Computed values

MnRuNiAl (F-43m) was studied in mBEEF, where its magnetic moment equals 1.02 μB/atom.

Within DFT (r2SCAN), hcp Co (P63/mmc) (-2% uniaxial strain along [1-100]) is found to have a magnetic moment of 1.74 μB/atom. When unstrained Co (hcp, P63/mmc) is measured, the saturation moment per atom is 1.7 μB.